a short-circuited metal-insulator-metal stack (metal: Pt(111), insulator: wurtzite Al0.67Sc0.33N(0001)) (8 cation planes thick, ordered alloy with zigzag chains of the rarer cation, fcc Pt strained to fit the film, abrupt single-domain model, with 1 N removed and 1 O added for each outermost cation at its top interface, polarized toward the top interface) was studied in LDA on r2SCAN+rVV10 geometries (remark: not checked against measurements; includes any change in the interface's reconstruction), where its energy change from the stoichiometric interface, relative to N2 and O2 at 0 K, uncorrected equals -3.12 eV per N replaced.

a short-circuited metal-insulator-metal stack (metal: Pt(111), insulator: wurtzite AlN(0001)) (8 cation planes thick, fcc Pt strained to fit the film, abrupt single-domain model, with 1/3 N removed and 1/3 O added for each outermost cation at its top interface, polarized away from the top interface) was studied in LDA on r2SCAN+rVV10 geometries (remark: not checked against measurements; an electrode reconstructed; an electrode reconstructed in the reference capacitor; includes any change in the interface's reconstruction), where its energy change from the stoichiometric interface, relative to N2 and O2 at 0 K, uncorrected equals -3.48 eV per N replaced.